Simulation summary

gas-phase oxidative addition Ru(PhEt) + NH3 → RuH(PhEt)(NH2), PhEt: ethylbenzene
functional: transition-state theory with Eckart tunneling on ωB97M-V//ωB97X-D3(BJ) (ωB97X-V for some structures)
remark: this method missed its lab check on rates; needs a change of spin, so may be far slower; may be far slower at low pressure
base-10 logarithm of the bimolecular rate constant in cm³ molecule⁻¹ s⁻¹ for the triplet path at 100 °C in the high-pressure limit: -15.6
base-10 logarithm of the bimolecular rate constant in cm³ molecule⁻¹ s⁻¹ for the triplet path at 200 °C in the high-pressure limit: -15.1
base-10 logarithm of the bimolecular rate constant in cm³ molecule⁻¹ s⁻¹ for the triplet path at 300 °C in the high-pressure limit: -14.7
base-10 logarithm of the bimolecular rate constant in cm³ molecule⁻¹ s⁻¹ for the triplet path at 400 °C in the high-pressure limit: -14.4

the gas-phase abstraction Ir(MeCp)(cod) + CH3 → Ir(cyclo[CH2CH2CHCHCH2CHCHCH])(MeCp) + CH4, cod: 1,5-cyclooctadiene
functional: transition-state theory with Eckart tunneling on PBE0-D3(BJ)//ωB97X-D3(BJ)
remark: not checked against measurements
decadic logarithm of the reaction rate constant in cm³ per molecule per second at 100 °C in the high-pressure limit: -15.6
decadic logarithm of the reaction rate constant in cm³ per molecule per second at 200 °C in the high-pressure limit: -15.2
decadic logarithm of the reaction rate constant in cm³ per molecule per second at 300 °C in the high-pressure limit: -14.8
decadic logarithm of the reaction rate constant in cm³ per molecule per second at 400 °C in the high-pressure limit: -14.6

silylation channel of the gas-phase Zn(CH3)2 + SiH4 reaction leading to Zn(SiH3)(CH3) + CH4
functional: transition-state theory with Eckart tunneling on PW6B95-D3(BJ)//ωB97X-D3(BJ)
remark: not checked against measurements
decadic logarithm of the reaction rate constant in cm³ per molecule per second at 100 °C in the high-pressure limit: -35.9
decadic logarithm of the reaction rate constant in cm³ per molecule per second at 200 °C in the high-pressure limit: -31.0
decadic logarithm of the reaction rate constant in cm³ per molecule per second at 300 °C in the high-pressure limit: -27.6
decadic logarithm of the reaction rate constant in cm³ per molecule per second at 400 °C in the high-pressure limit: -25.2

gas-phase ligand exchange between Pt(CH2CHCH2)2 and AlCl3 to form Pt(CH2CHCH2)Cl and Al(CH2CHCH2)Cl2
functional: transition-state theory with Eckart tunneling on r²SCAN-D4//ωB97X-D3(BJ)
remark: not checked against measurements; in ωB97M-V at 300 °C it's limited by the products' separation, so only an upper bound; overstated, as the saddle lies below the reactants
decadic logarithm of the reaction rate constant in cm³ per molecule per second at 100 °C in the high-pressure limit: -23.0
decadic logarithm of the reaction rate constant in cm³ per molecule per second at 200 °C in the high-pressure limit: -19.7
decadic logarithm of the reaction rate constant in cm³ per molecule per second at 300 °C in the high-pressure limit: -17.6
decadic logarithm of the reaction rate constant in cm³ per molecule per second at 400 °C in the high-pressure limit: -16.1

gas-phase silylation Ti(N(CH3)2)2Cl2 + SiH4 → Ti(N(CH3)2)2(SiH3)Cl + HCl
functional: transition-state theory with Eckart tunneling on PBE0-D3(BJ)//ωB97X-D3(BJ)
remark: not checked against measurements
decadic logarithm of the reaction rate constant in cm³ per molecule per second at 100 °C in the high-pressure limit: -38.3
decadic logarithm of the reaction rate constant in cm³ per molecule per second at 200 °C in the high-pressure limit: -33.1
decadic logarithm of the reaction rate constant in cm³ per molecule per second at 300 °C in the high-pressure limit: -29.6
decadic logarithm of the reaction rate constant in cm³ per molecule per second at 400 °C in the high-pressure limit: -27.1

gas-phase reaction CoCp(CO)2 + C6H5OH → Co(OC6H5)(CO)2 + CpH, second reactant: a molecular model of a phenolic hydroxyl; surface modeled: an oxidised carbon mask, or a resist
functional: transition-state theory with Eckart tunneling on r²SCAN-D4//ωB97X-D3(BJ)
remark: not checked against measurements; needs a change of spin, so may be far slower
base-10 logarithm of the bimolecular rate constant in cm³ molecule⁻¹ s⁻¹ for the triplet path at 100 °C in the high-pressure limit: -31.0
base-10 logarithm of the bimolecular rate constant in cm³ molecule⁻¹ s⁻¹ for the triplet path at 200 °C in the high-pressure limit: -27.5
base-10 logarithm of the bimolecular rate constant in cm³ molecule⁻¹ s⁻¹ for the triplet path at 300 °C in the high-pressure limit: -25.3
base-10 logarithm of the bimolecular rate constant in cm³ molecule⁻¹ s⁻¹ for the triplet path at 400 °C in the high-pressure limit: -23.7

the gas-phase reaction SiCl(CH3)3 + SiH3OH → Si(CH3)3(OSiH3) + HCl, second reactant: a molecular model of a lone silanol, in its smallest model; surface modeled: silica
functional: transition-state theory with Eckart tunneling on r²SCAN-D4//ωB97X-D3(BJ)
remark: not checked against measurements
decadic logarithm of the reaction rate constant in cm³ per molecule per second at 100 °C in the high-pressure limit: -29.6
decadic logarithm of the reaction rate constant in cm³ per molecule per second at 200 °C in the high-pressure limit: -26.5
decadic logarithm of the reaction rate constant in cm³ per molecule per second at 300 °C in the high-pressure limit: -24.5
decadic logarithm of the reaction rate constant in cm³ per molecule per second at 400 °C in the high-pressure limit: -23.0

the gas-phase ligand exchange SiHCl3 + SiH2Cl2 → SiCl4 + SiH3Cl
functional: transition-state theory with Eckart tunneling on CCSD(T)//ωB97X-D3(BJ)
remark: not checked against measurements
decadic logarithm of the reaction rate constant in cm³ per molecule per second at 100 °C in the high-pressure limit: -42.5
decadic logarithm of the reaction rate constant in cm³ per molecule per second at 200 °C in the high-pressure limit: -36.6
decadic logarithm of the reaction rate constant in cm³ per molecule per second at 300 °C in the high-pressure limit: -32.7
decadic logarithm of the reaction rate constant in cm³ per molecule per second at 400 °C in the high-pressure limit: -30.0

oxidative addition Pt(CH3)2(g) + NH3(g) → PtH(CH3)2(NH2)(g)
functional: transition-state theory with Eckart tunneling on ωB97M-V//ωB97X-D3(BJ)
remark: this method missed its lab check on rates; may be far slower at low pressure
decadic logarithm of the reaction rate constant in cm³ per molecule per second at 100 °C in the high-pressure limit: -23.2
decadic logarithm of the reaction rate constant in cm³ per molecule per second at 200 °C in the high-pressure limit: -21.2
decadic logarithm of the reaction rate constant in cm³ per molecule per second at 300 °C in the high-pressure limit: -19.8
decadic logarithm of the reaction rate constant in cm³ per molecule per second at 400 °C in the high-pressure limit: -18.7

the gas-phase silylation HfI4 + Si2H6 → Hf(SiH3)I3 + SiH3I
functional: transition-state theory with Eckart tunneling on PW6B95-D3(BJ)//ωB97X-D3(BJ)
remark: not checked against measurements
decadic logarithm of the reaction rate constant in cm³ per molecule per second at 100 °C in the high-pressure limit: -30.4
decadic logarithm of the reaction rate constant in cm³ per molecule per second at 200 °C in the high-pressure limit: -27.0
decadic logarithm of the reaction rate constant in cm³ per molecule per second at 300 °C in the high-pressure limit: -24.8
decadic logarithm of the reaction rate constant in cm³ per molecule per second at 400 °C in the high-pressure limit: -23.2

the gas-phase protolysis IrCp(CO)2 + N2H4 → Ir(NH2NH)(CO)2 + CpH
functional: transition-state theory with Eckart tunneling on PW6B95-D3(BJ)//ωB97X-D3(BJ)
remark: the same calculation in ωB97M-V missed its lab check on rates
decadic logarithm of the reaction rate constant in cm³ per molecule per second at 100 °C in the high-pressure limit: -31.1
decadic logarithm of the reaction rate constant in cm³ per molecule per second at 200 °C in the high-pressure limit: -27.6
decadic logarithm of the reaction rate constant in cm³ per molecule per second at 300 °C in the high-pressure limit: -25.2
decadic logarithm of the reaction rate constant in cm³ per molecule per second at 400 °C in the high-pressure limit: -23.6

gas-phase reaction HfCpCl3 + Si(NH2)4 → Hf(NH2)CpCl2 + SiCl(NH2)3, second reactant: a molecular model of an amino group; surface modeled: silicon nitride
functional: transition-state theory with Eckart tunneling on ωB97M-V//ωB97X-D3(BJ)
remark: not checked against measurements; the pair has a much lower bound form, so the molecule may stay on the site instead; another of the model's groups binds in the highest saddle, which may lie too low; overstated, as the saddle lies below the reactants
decadic logarithm of the reaction rate constant in cm³ per molecule per second at 100 °C in the high-pressure limit: -14.8
decadic logarithm of the reaction rate constant in cm³ per molecule per second at 200 °C in the high-pressure limit: -14.8
decadic logarithm of the reaction rate constant in cm³ per molecule per second at 300 °C in the high-pressure limit: -15.2
decadic logarithm of the reaction rate constant in cm³ per molecule per second at 400 °C in the high-pressure limit: -15.4